Calculated properties

Within ωB97M-V/SMD//B3LYP-D4, the second intermediate in the aqueous cleavage of the Ge-Si bond of Ge(OH)2-Si on an edge of a ten-atom cage cut from silicon and capped with H, as on a (100) face, with Si elsewhere (a cluster model of SiGe) by F⁻ (3 further explicit waters, etchant at 1 mol/L, associative path; at this point: with the bond broken and a new group on the center) is found to have an intrinsic atomic orbital partial charge on the central germanium atom of 1.37 e, a leaving-silicon IAO charge of -0.42 e and a Ge-F WBO (newly formed bond) of 0.60.
Within ωB97M-V/SMD//B3LYP-D4, the third transition state in the aqueous cleavage of the Ge-Ge bond of Ge(OH)3-GeH3 (a cluster model of germanium) by F⁻ with NH4⁺ (3 further explicit waters, etchant at 1 mol/L, its parts already together, associative path; at this point: H transfer) is found to have an intrinsic atomic orbital partial charge on the central germanium atom of 1.80 e and a leaving-germanium IAO charge of -0.10 e.